According to r2SCAN, AsGa<sub>3</sub>In<sub>3</sub>P<sub>5</sub> (P3m1) has an E<sub>form</sub> of -0.4 eV atom⁻¹.
According to r2SCAN, Si<sub>6</sub>VW<sub>2</sub> (Fmmm) has an average DOS within approximately ±0.2 eV of the Fermi level of 0.296 states/eV per atom.
According to PET-MAD-S 1.6 (machine-learned potential), CN<sub>3</sub>Nb<sub>2</sub>Ta<sub>2</sub> (P3m1) has an E<sub>form</sub> of -1.0 eV atom⁻¹.
According to PBEsol, GeHf<sub>5</sub>N<sub>8</sub> (R-3m) has a volume of 13 Å³/atom.
According to PBEsol, Zr2ZnIn (Cmmm) has a lowest zone-centre optic mode frequency (negative when imaginary) of 63.33 cm^-1, an electron-phonon coupling constant λ of 0.395 and an electron mean free path at 300 K of 5.880 nm.
According to PBEsol+DMFT, V6AlGe (Pm-3) has a maximum dynamically screened moment of a d shell in the paramagnetic state of 0.415 μB, a largest unscreened (instantaneous) d-shell local moment of 1.917 μB and a mass enhancement factor of 1.377.
At the r2SCAN level, Br<sub>3</sub>CaCl<sub>3</sub>MgTl<sub>2</sub> (P1) (remark: doubtful: the cells may differ in a second way, such as a distortion that only some of them made, so their differences needn't come from the stated change) shows a volume of 29 Å³/atom.
At the HSE06 level, D03 triiron aluminide (+3.6% biaxial strain in (111), no Poisson relaxation) (remark: without LO-TO splitting) shows a highest-frequency Γ mode without LO–TO splitting of 316 cm^-1.
At the optB88-vdW level, Bi<sub>3</sub>Br<sub>2</sub>ISr<sub>6</sub> (C2/m) (biaxial ε<sub>∥</sub> = +1.5%, (001) plane) shows an E(ε) − E(0) of 2.494 meV/atom and a mean in-plane stress (negative in compression) of 0.658 GPa.
According to PBEsol, SrBeSbH (P3m1) (+1.5% uniaxial strain along [0001]) has a lowest zone-centre optic mode frequency (negative when imaginary) of 122.1 cm^-1.
According to TM, SrInN (P4/nmm) has a volume of 20 Å³/atom.
According to r2SCAN, C<sub>3</sub>CdN<sub>6</sub>Sr<sub>2</sub> (C2/m) has a mean bond length at the Cd site for 6-fold coordination of 2.416 Å and a mean bond length at the Sr site for 6-fold coordination of 2.611 Å.